Computed values

Compound; System; Theory; Remark; Quadrupole coupling C_Q of ¹⁷O [MHz]
amorphous InGaZnO4 of low density (5.24 g/cm³); O atom (bonded to 1 Ga and 2 Zn at 1.78 to 2.02 Å), defect-free, quenched sample 8; r2SCAN with semicore states; "such values missed their lab check; a learned potential made the glass"; 3.87